Calculated properties

CoMoC2O4N2H8 [P21/c]
functional: r2SCAN+rVV10
remark: the magnetic order is undecided
magnetic moment: 0.17 μ_B/atom

ζ-MnZn13
functional: r²SCAN
magnetic moment: 0.00 μ_B/atom

Ag16Cu8RhO4(PO4)7 [P1]
functional: r²SCAN
magnetic moment: 0.00 μ_B/atom

hexagonal LiZnSb [P63mc]
functional: r²SCAN
magnetic moment: 0.00 μ_B/atom

Sc3VO6 [Ia-3]
functional: r²SCAN
remark: the magnetic order is undecided
magnetic moment: 0.00 μ_B/atom

Mg2ZnSb2 [#156]
functional: r²SCAN
magnetic moment: 0.00 μ_B/atom

YMgGe [#189]
functional: r²SCAN
magnetic moment: 0.30 μ_B/atom

Y5In3 [P63/mcm]
functional: r2SCAN+rVV10
remark: the magnetic order is undecided
magnetic moment: 0.00 μ_B/atom